Calculated properties

a CuInP2S6-type monolayer of CuGaP2S6 at the transition state of uniform polarization reversal, the polar form is taken with its dipole pointing up, in an applied vertical field D/ε0, positive upward, atoms held fixed; r2SCAN+rVV10 (remark: not checked against measurements); energy relative to its polar form at -2 V/nm 201.52 meV per 10-atom cell; energy relative to its polar form at -1 V/nm 209.36 meV per 10-atom cell; energy relative to its polar form at -0.4 V/nm 214.14 meV per 10-atom cell; energy relative to its polar form at 0 V/nm 217.36 meV per 10-atom cell; energy relative to its polar form at 0.4 V/nm 220.60 meV per 10-atom cell; energy relative to its polar form at 1 V/nm 225.50 meV per 10-atom cell
t-HfO₂, Li-on-Hf substitution (Li_Hf); DD-RSH-CAM (remark: this charge state isn't settled); distance from the Li atom to its nearest neighbour, O (charge +3) 1.79 Å; displacement of the Li atom from the lattice site (charge +3) 0.73 Å
ζ-Nb₂O₅, Na-on-Nb substitution (Na_Nb), using elemental reference phases for the atomic chemical potentials; r2SCAN with HSE06 band edges (remark: not checked against measurements); formation energy with Fermi level in mid gap 9.04 eV; most stable charge with Fermi level in mid gap -4 e
the second transition state in the aqueous cleavage of the Si-O bond of Si(OH)3-OSi(OH)3 (a cluster model of SiO2) by HF, 6 further explicit waters, etchant at 1 mol/L, associative path; at this point: H transfer; ωB97M-V/SMD//B3LYP-D4; Si-O Wiberg bond order (bond to the leaving group) 0.41; intrinsic atomic orbital charge on the central Si 1.92 e; intrinsic atomic orbital charge on the leaving O -0.92 e
gaseous MoCp(allyl)(CO), name: (allyl)(carbonyl)(cyclopentadienyl)molybdenum; binary-encounter-Bethe (BEB) theory on G0W0 levels//ωB97X-D3(BJ) (remark: not checked against measurements; a ground state's spin is unsure); electron-impact ionization rate coefficient (Maxwellian electrons, kT = 2 eV) 2.1e-15 m³/s; electron-impact ionization rate coefficient (Maxwellian electrons, kT = 3 eV) 1.2e-14 m³/s; electron-impact ionization rate coefficient (Maxwellian electrons, kT = 5 eV) 5.6e-14 m³/s; electron-impact ionization rate coefficient (Maxwellian electrons, kT = 10 eV) 2.4e-13 m³/s
vapor-phase ligand metathesis of ReF₆ with Zn(C₂H₅)₂ giving Re(C₂H₅)F₅ and Zn(C₂H₅)F; ωB97M-V//ωB97X-D3(BJ); Eckart tunneling factor at the highest transition state (100 °C) 1; Eckart tunneling factor at the highest transition state (200 °C) 1; Eckart tunneling factor at the highest transition state (300 °C) 1; Eckart tunneling factor at the highest transition state (400 °C) 1
the reaction cyclo[C(CH2)CCHCHCH]* → cyclo[C(CH)CCHCHCH]* + H* on Si-terminated PtSi(011) (axes b < a < c) precovered with 15.8 Si per nm², 1.58 nm² cell; harmonic transition-state theory on rev-vdW-DF2 (remark: this method missed its lab check on clean surfaces' barriers; the surface itself rearranges; the layer rearranges into a higher form than its reference, and a lower one may exist; the search may have missed a lower arrangement of the layer); log10 of the forward rate constant in s⁻¹ (200 °C) -0.5; log10 of the forward rate constant in s⁻¹ (300 °C) 1.9; log10 of the forward rate constant in s⁻¹ (400 °C) 3.6
monoclinic ZrO₂, vacancy–Ga defect pair (V_O–Ga_Zr), ground-state configuration in each charge state; HSE06 (remark: not checked against measurements); change in formation energy at a hydrostatic volume change of -1.5% (charge -1, Fermi level at the valence band top) -22 meV; change in formation energy at a hydrostatic volume change of +1.5% (charge -1, Fermi level at the valence band top) 23 meV; change in formation energy at -2% biaxial strain in the (001) plane (charge -1, Fermi level at the valence band top) -102 meV; change in formation energy at +2% biaxial strain in the (001) plane (charge -1, Fermi level at the valence band top) 71 meV; change in formation energy at -1% strain under uniaxial stress along [100] (charge -1, Fermi level at the valence band top) 16 meV; change in formation energy at +1% strain under uniaxial stress along [100] (charge -1, Fermi level at the valence band top) -21 meV
W(110)-(2×1)-O (0.5 ML, threefold hollow sites) after adsorption of 14.2 Cl atoms/nm², removal of one surface atom as WO2Cl2(g), 1.13 nm² surface cell; r2SCAN+rVV10 (remark: not checked against measurements; a rebuilt layer, which a real surface needn't reach; an upper bound); removal energy (at the easiest site found, with any ligands taken from the surface) 1.79 eV
amorphous In-Ga-Zn oxide (In:Ga:Zn = 3:2:1), In atom (bonded to 6 O; 3.74 Å from the defect) at interstitial H (charge +1; as a hydroxyl; nearest metals Ga at 2.4 Å, Zn at 2.4 Å, Zn at 2.6 Å, In at 2.6 Å and In at 2.7 Å); LAK on r2SCAN geometries (remark: such values missed their lab check, which had only other elements; a learned potential made the glass); quadrupole coupling C_Q of ¹¹⁵In -169 MHz
SiHI₂ adsorbed on the Si-terminated Mo₃Si(110) surface pre-covered by 5.9 I nm⁻², surface cell area 1.35 nm²; rev-vdW-DF2 (remark: the layer rearranges into a higher form than its reference, and a lower one may exist); net Bader charge on the adsorbate -0.27 e; work function change on adsorption 0.13 eV; highest harmonic wavenumber of the adsorbate 1445 cm-1
Zr [P63/mmc], in shear on (0001) along [1-100], other stresses relaxed; r²SCAN; volume change (at 17.5% shear strain) -0.9 %; volume change (at 19.2% shear strain) -1.1 %; volume change (at 21% shear strain) -1.2 %
amorphous In-Ga-Zn-O (In:Ga:Zn = 5:1:3), Zn atom (bonded to 4 O; 2.45 Å from the defect) at interstitial H (charge +1; as a hydroxyl; nearest metals Zn at 2.4 Å, Zn at 2.5 Å, Zn at 2.5 Å, In at 2.6 Å and In at 2.7 Å); r²SCAN (remark: such values missed their lab check; a learned potential made the glass; the structure isn't a minimum in HSE06; includes a lasting rearrangement of the glass); quadrupole coupling C_Q of ⁶⁷Zn -21.9 MHz; field-gradient asymmetry η 0.71
a single Si adatom on α-quartz SiO2(0001) with 9.7 geminal silanols per nm²; transition-state theory on rev-vdW-DF2 with r2SCAN+rVV10's prefactor (remark: the same calculation in r2SCAN+rVV10 missed its lab check on barriers; the adatom is only metastable, as it can react with the surface); rate per path of hopping in the easiest direction (25 °C) 8500 s⁻¹; rate per path of hopping in the easiest direction (100 °C) 660000 s⁻¹; rate per path of hopping in the easiest direction (250 °C) 9.6e+07 s⁻¹; rate per path of hopping in the easiest direction (400 °C) 1.5e+09 s⁻¹
amorphous oxide of Ga and Zn in the atomic ratio 1:1, O atom (bonded to 1 Ga and 2 Zn; 3.56 Å from the defect) at interstitial H (charge -1; as a hydroxyl; nearest metals Ga at 2.3 Å, Zn at 2.4 Å, Zn at 2.6 Å, Zn at 2.7 Å and Zn at 2.9 Å); LAK on r2SCAN geometries (remark: such values missed their lab check; a learned potential made the glass; metals trap two of the electrons); quadrupole coupling C_Q of ¹⁷O 3.10 MHz
one Mo adatom on strained Pt(111) (εxx = εyy = +1.5%); transition-state theory on RPBE with PBEsol's prefactor (remark: not checked against measurements; the prefactor is assumed, and may be tenfold off); rate per path of exchange with a surface atom (25 °C) 32 s⁻¹; rate per path of exchange with a surface atom (100 °C) 5700 s⁻¹; rate per path of exchange with a surface atom (250 °C) 2.1e+06 s⁻¹; rate per path of exchange with a surface atom (400 °C) 5.7e+07 s⁻¹
ZrSiO₄ [#141], P–Al defect pair (P_Si–Al_Si), charge +1, spin 1/2, about Cs symmetry, nucleus: O with 1 Al at 1.81 Å and 2 Zr at 2.23 to 2.34 Å, with the most spin; HSE06; net p spin on the atom (in its PAW sphere) 0.676 electrons
Re [#194]; PBEsol + non-self-consistent spin-orbit coupling on rescaled r2SCAN geometries (remark: not checked against measurements); bulk ballistic conductance per area at 300 K (along [0001]) 0.994 ×10¹⁵ S/m²
the reaction RhCl(PF3)2* → Rh(PF3)2* + Cl* on Rh(111) precovered with 5.1 O per nm², 1.57 nm² cell; rev-vdW-DF2 (remark: the barrier may be too high, as the path starts above the reactants' lowest state); Rh-Cl distance in the transition state (breaking bond) 2.92 Å; magnitude of the transition state's imaginary frequency (rigid slab) 48 cm-1; net Bader charge on the adsorbate in the transition state -0.14 e; zero-point correction to the forward barrier -0.02 eV
c-BN, Ag interstitial defect (Agᵢ), under the most favourable growth conditions for the dopant, Δμ_Ag = 0 eV relative to the elemental phase; r2SCAN with HSE06 band edges (remark: a lower state may be missing; not converged with the cell's size; an unsure finite-size correction; not checked against measurements); formation energy with Fermi level at valence band top (charge +3) 15.60 eV; formation energy with Fermi level at valence band top (charge +2) 15.81 eV; formation energy with Fermi level at valence band top (charge -3) 34.63 eV
amorphous oxide of In and Ga in the atomic ratio 1:1, O atom (bonded to 2 In and 2 Ga; 3.53 Å from the defect) at two interstitial H from a split H2 (charge 0; as one H on metal and a hydroxyl; the metals nearest to either H are In at 1.8 Å, Ga at 2.3 Å, In at 2.7 Å, In at 2.7 Å and In at 2.8 Å); r²SCAN (remark: such values missed their lab check; a learned potential made the glass); quadrupole coupling C_Q of ¹⁷O 2.95 MHz; field-gradient asymmetry η 0.21
pre-reaction complex of the gas-phase insertion ReCl₅ + SiCl₂ → Re(SiCl₃)Cl₄, 2S+1 = 3; ωB97X-D3(BJ); entropy at 298 K and 1 bar relative to the separated reactants -166.3 J/(mol K); Re-Cl distance (additional bond between the two reactants) 2.46 Å; Re-Cl Mayer bond order (additional bond between the two reactants) 0.57; total Hirshfeld charge on the first reactant's atoms 0.02 e; net spin population on the first reactant's atoms 1.95
single Cu adatom at a close-packed step on the Ni(100) surface; r2SCAN+rVV10 (remark: this method missed its lab check on barriers); hopping barrier on the upper terrace 0.581 eV; hopping barrier along the step's foot 0.403 eV; barrier for descending the step by a hop, from its upper edge 1.019 eV; Ehrlich-Schwoebel barrier by a hop (descent saddle less terrace saddle) 0.482 eV; barrier for descending the step by exchange, from its upper edge 1.036 eV; Ehrlich-Schwoebel barrier by exchange (descent saddle less terrace saddle) 0.500 eV
Si, substitutional F dopant (F_Si), neutral defect with 1 unpaired electron, F moves off the site, effectively an interstitial with an adjacent vacancy; PBEsol (partly with r2SCAN force constants) + T-matrix (remark: not checked against measurements; leaves out scattering by the defect's spin or reorientation; rough, as its spin state depends on the k-points; rough, as an atom is too loosely held to be harmonic); lowest resonant phonon-scattering frequency (sharp or broad, from the scattering phase shifts) 1.7 THz